Simulation summary

We ran r2SCAN on an iridium substitutional on indium (Ir$_\text{In}$) in ordered In$_{0.5}$Al$_{0.5}$P (space group P$\bar{4}$m2) (remark: this charge state isn't settled) and found that its distance from the Ir atom to its nearest neighbour, P (charge 0) is 2.31 Å, its displacement of the Ir atom from the lattice site (charge 0) is 0.03 Å, its distance from the Ir atom to its nearest neighbour, P (charge -1) is 2.31 Å, its displacement of the Ir atom from the lattice site (charge -1) is 0.01 Å, its distance from the Ir atom to its nearest neighbour, P (charge -2) is 2.33 Å and its displacement of the Ir atom from the lattice site (charge -2) is 0.03 Å.